Computed values

the reaction Ir(CH2CHCH2)2* + O* → Ir(CH2CHCH2)* + CH2CH(CH2)O* on Ir(111); harmonic transition-state theory on RPBE//rev-vdW-DF2 (remark: the barrier may be far too high, as the path may not begin at the reactant's lowest pose; only an estimate, as no saddle converged); base-10 logarithm of the per-site forward rate constant in s⁻¹ at 200 °C and unit coverages -6.3; base-10 logarithm of the per-site forward rate constant in s⁻¹ at 300 °C and unit coverages -2.9; base-10 logarithm of the per-site forward rate constant in s⁻¹ at 400 °C and unit coverages -0.5; log10 of the site-normalized backward rate constant in s⁻¹ at unit coverages, 300 °C -3.9
Pca2₁ Hf$_{0.5}$Zr$_{0.5}$O$_2$ with 3.12% C on the cation sites, stress-free, one quasi-random Zr16Hf15CO64 cell; HSE06; mean static relative permittivity at constant strain 22.0; static dielectric constant along the long a axis at fixed strain 19.5; clamped static relative permittivity along b 22.8; clamped static relative permittivity along the polar axis c 23.7
rupture of the Si–N linkage of Si(NHSiH$_3$)$_2$F-NHSiH$_3$, a molecular model of silicon nitride, by F⁻ together with NH$_4$⁺ in aqueous medium, 3 further explicit waters, etchant at 1 mol/L, its parts already together, associative path; LC-ωPBE-D3(BJ)/SMD//B3LYP-D4 (remark: this method missed its lab check; the change with temperature is unreliable; ωB97M-V's Si-N barriers are far below those from measured etch rates); log₁₀(k$_{TST}$/s⁻¹) per bond (80 °C, [preassociated etchant] = 1 M) 3.9
dehydrated amorphous SiO$_2$ with strained, exposed Si sites and 1.4 free OH/nm², C atom (bonded to 3 H and N; C-N 1.45 Å; one of 3 alike) of intact adsorbed Hf(NEtMe)4, coverage 0.69 per nm²; r²SCAN ΔSCF on r²SCAN+rVV10 geometries (remark: its lab check passed, but had no case like this; one small patch, and a learned potential made the glass; the surface is metastable, as it has a lower form; at best metastable, as a reacted form is lower); C 1s binding energy (referenced to the vacuum level of the adsorbate-free surface, calibrated to one measured line) 291.09 eV
CoSi$_2$, (553) surface plane, fluorite structure, unreconstructed, terrace ending in a whole Si-Co-Si layer, vicinal to (111), second lowest-energy edge termination in PBEsol at midway chemical potentials, whose least coordinated atom is Si with 4 neighbours, with 1 more Si atom per period than the crystal and its terraces would have; PBEsol (remark: not checked against measurements); surface energy σ (chemical potentials midway between the pure elements' limits) 2.1 J m-2
Nb [#229], substrate-free layer, 0.23 nm thick, parallel to the (110) plane, 1 atomic layer, 300 K, current along [1-1-1]; r2SCAN (remark: not checked against measurements); ballistic electrical conductance per unit width with a rigid -0.2 eV shift of the Fermi level 6.74 G₀/nm; ballistic electrical conductance per unit width with a rigid -0.1 eV shift of the Fermi level 7.03 G₀/nm; ballistic electrical conductance per unit width with a rigid +0.1 eV shift of the Fermi level 7.61 G₀/nm; ballistic electrical conductance per unit width with a rigid +0.2 eV shift of the Fermi level 7.91 G₀/nm
the gas-phase reaction Mg(OiPr)2 → Mg(OH)(OiPr) + propene; r²SCAN-D4//PBE0-D3(BJ) (remark: not checked against measurements); molar enthalpy of reaction, Δ_rH_m, at 298 K 62.6 kJ mol⁻¹
free-standing brookite TiO$_2$(100) slab with 6 cation layers, indexed on a 9.2 × 5.4 × 5.1 Å cell, bare; r²SCAN+rVV10 (remark: not checked against measurements); in-plane surface stress τ in the direction of the 5.12 Å cell vector (positive in tension) -4.38 N/m; surface stress in the in-plane direction orthogonal to the 5.12 Å edge of the surface cell (positive values tensile) -1.26 N/m; unsigned shear surface stress along the cell's 5.12 Å side 0.00 N/m